Crystal	Space group	Method	Result
B2 AlIr	Pm3̄m	PET-OMat-S (machine-learned potential)	polycrystalline P-wave velocity 5.243 km/s; isotropic aggregate VS 2.777 km/s; θD from elastic constants 386.3 K
VO (vanadium(II) oxide)	P4/nmm	OFR2	calculated band-gap energy 0.00 eV